Simulation summary

Nd2MnRhO6 (#14) | HSE06, on the structure from r2SCAN, of the electrons alone, at long wavelengths | birefringence 0.064 | index of refraction (n) 2.404
CeCo2Ge2 (I4/mmm) | r2SCAN | elongation ratio of the Wulff shape 1 | equilibrium morphology flatness 1.379 | weighted surface energy γ̄ (Wulff shape) 1.46 J m⁻² | formation energy ΔEf for a 5 nm crystallite -0.347 eV/atom | ECS sphericity 0.94
LiTiVO4 (#74) | r2SCAN+U | rigidity modulus 72 GPa | Young's modulus (Y) 183 GPa
CsAgCO3 (#73) | r2SCAN | volume 17.6 Å³ per atom
BaZn7O8 (#156) | HSE06 | calculated energy gap 2.51 eV
AgS2O6F2 (P21/c) | r2SCAN+rVV10 | volume 14.3 Å³ per atom
BaSr2In6O12 (P-6), (11-20) surface | r2SCAN (remark: may be polar) | specific surface energy 1.70 J m⁻²
Ag4SiO4 (#86) | HSE06 | calculated minimum vertical gap between the valence and conduction bands 2.41 eV
CaFe2O4-type CaGa2O4, (001) facet, atoms: as cut | band alignment in G0W0 (on r2SCAN's bands) | IP (G0W0) 9.65 eV | depth of the G0W0 quasiparticle conduction band edge below the vacuum level 3.86 eV
Mn3FeAl4 (#123) | r2SCAN | largest local moment 3.15 μB | spontaneous magnetization 0.06 T | Fermi-level spin polarization magnitude 18 % | E(lowest non-FM order) − E(FM) -39 meV per magnetic atom
eulytite-type Bi4Ge3O12 | G0W0 with spin-orbit coupling | calculated energy gap 5.17 eV [observed: band gap 4.1 eV (eulytite, 298 K, approximate value)]
ordered In0.75Ga0.25Sb (#121), (102) facet | r2SCAN+rVV10 | VBM depth below vacuum 4.73 eV
Pt3Sb4Se2 (#157) | r2SCAN+rVV10 | volume 22.4 Å³ per atom
HfTi2N4 (#63) | r2SCAN | volume 10.3 Å³ per atom
Na5PS4F2 (#38) | r2SCAN+rVV10 | rigidity modulus 15 GPa | Young's modulus (Y) 39 GPa
YPd2Si2 (#139) | r2SCAN+rVV10 | ρ 7.07 g/cm^3 | energy relative to competing phases -70 meV atom⁻¹ | E_coh per atom 5.56 eV/atom | total DOS at the Fermi energy 0.42 per eV per atom